First-principles data

r2SCAN predicts that Al1 Pt2 (Pmma) has an imaginary part of the interband dielectric function at 3 eV of 16 and an imaginary part of the interband dielectric function at 5 eV of 7.3.
r2SCAN with spin–orbit coupling predicts that F12 Rb2 Sc1 V3 (R-3m) has a magnetocrystalline anisotropy K of -0.23 MJ/m³, a magnetic anisotropy energy (MAE) of -0.14 meV per magnetic atom and a spin magnetization of 0.32 T.